First-principles data

We ran r2SCAN on orthorhombic In3ZrHf2 (space group Cmmm) and found that its bulk modulus is 104 GPa.

We ran r2SCAN on monoclinic Ru2La2Ge2C (space group C2/m) and found that its shear modulus is 47.3 GPa, its Young's modulus E is 122 GPa, its Poisson's ratio is 0.29, its ρ_calc is 7.64 g/cc, its bulk modulus −V(∂P/∂V) is 95.3 GPa and its universal elastic anisotropy (AU) is 1.5.

When tetragonal Zn4MgSr2Ge3 (space group P-4m2) is calculated with r2SCAN, the ρλ along the worst axis is 129 ×10⁻¹⁶ Ω m².

We ran r2SCAN on GaRh2Se4 (space group Fd-3m) and found that its L* value is 70, its a* is -1, its CIELAB yellow-blue coordinate b* is -5 and its C*ab is 5.

When orthorhombic K3GdB2O6 (space group Pnnm) is calculated with r2SCAN, the effective mass of electrons is 0.57 m_0.

We ran r2SCAN on monoclinic C17H12O3S (space group P2_1) and found that its r2SCAN-calculated gap in the absence of spin-orbit effects is 1.09 eV.

When Ba2Cu(PO4)2 (space group C2/m) is calculated with r2SCAN, the effective electron mass in the b direction is 7.2 m_0 and the effective electron mass at 3° to the a direction is 24 m_0.

When monoclinic BiPmRb2S4 (space group P2/m) is calculated with r2SCAN+rVV10 shifted to the HSE06 gap, the zero-frequency electronic refractive index is 2.43, the electronic dielectric constant is 5.90, the n at 589 nm is 2.61, the static electronic birefringence is 0.186, the optical birefringence at 589 nm is 0.260 and the νd is 9.8.